Compound; Space group; System; Method; Result; observed
Nb8In; I4/mmm; -; anisotropic Eliashberg theory in r²SCAN; anisotropic Eliashberg T_c (r2SCAN, with any spin-orbit correction) 9.7 K; -
YAlGeO5; Pbam; temperature: 300; hybrid DFT (HSE06); lattice thermal cond. κ_latt ∥ c (T = 300 K, HSE06, Boltzmann eq.) 11.33 W/mK; -
Mg5SeS4; I4/mmm; -; Boltzmann equation in r²SCAN+rVV10; "relative coherence contribution to the lattice thermal conductivity at 300 K (BTE, r2SCAN) 5.31 %; ratio of maximum to minimum directional lattice thermal conductivity at 300 K from the Boltzmann transport equation with the r2SCAN functional 1.56; minimum over directions of the lattice thermal conductivity κ_l at 300 K from r2SCAN Boltzmann transport 6.25 W/mK; ⟨Γ/ω⟩ (phonon BTE, r2SCAN, 300 K) 1.83 %; average κ_L at 300 K (BTE, r2SCAN) 8.57 W/mK"; -
beryllium diphosphide; C2/c; -; BSE on r²SCAN; "linear dichroism at the P 1s absorption edge 0.09 Mb; BSE core-exciton binding energy of the first P K-edge peak 0.3 eV"; -
InRb; R-3m; -; r²SCAN+rVV10; bulk elastic modulus 5 GPa; -
NiMn2V3P6O24; R3; -; r²SCAN+U; formation energy -2.40 eV per atom; -
SbTeSe4; P2/m; -; rev-vdW-DF2; formation energy -0.08 eV per atom; -
bixbyite indium oxide; -; -; r²SCANh; calculated E_gap 2.49 eV; band gap 2.6 eV